Calculated properties

At the PBE level, VFePt₂ (P4/mmm, No. 123) shows a formation energy of -0.4 eV per atom. At the r2SCAN+U+rVV10 level, Ni₄CrCl₁₀ (Pnnm, No. 58) shows a formation energy of -1.0 eV per atom. At the PBE level, Sc₃IrAl₃Si₂ (P6̄2m, No. 189) shows a formation energy of -0.9 eV per atom. At the r2SCAN level, RbSrPd₄Tl₂ (C2/c, No. 15) shows a formation energy of -0.3 eV per atom.